Calculated properties

Ba2FeTaO6 in P4/mmm by r²SCAN+SOC (remark: not the ground state) -> density of states within about 0.2 eV of the Fermi level 0.153 states/eV per atom, largest spin moment on one atom 3.978 μB, largest orbital moment on one atom, in size 0.035 μB
Ga1 In2 Zr3 in P4/mmm, #123 by PET-OMat-S (machine-learned potential) (remark: without LO-TO splitting) -> highest zone-center phonon 207 cm⁻¹